DFT results

With optB86b-vdW on r2SCAN geometries, we obtain for Y_Zr in C1 Zr1 in Fm-3m (remark: not checked against measurements) a heat of solution of yttrium (references: bulk Y and bulk Zr) of 1.72 eV.